Computed values

Within r2SCAN meta-GGA, interstitial F at the asymmetric 70° grain boundary (10 -6 -4 1)/(8 -6 -2 -9) in hcp Ru (site ranked 1 of 79 from the most stable by a learned potential, 0.99 solute atoms per nm²) (remark: the solute changed the boundary's structure) is found to have a minimum F-Ru internuclear distance of 2.14 Å, a Bader-analysis charge state of the fluorine solute (negative = electrons gained) of -0.72 e and a F solute Voronoi volume of 13.2 Å³.